AM05 predicts that a neutral Ge-on-Zr antisite (4-fold site) in Zr3GeO8 (space group I-42m) (24-atom cell, from the pure elements) (remark: doubtful: it includes the strain energy of another functional's geometry) has a ΔEf of 5.7 eV.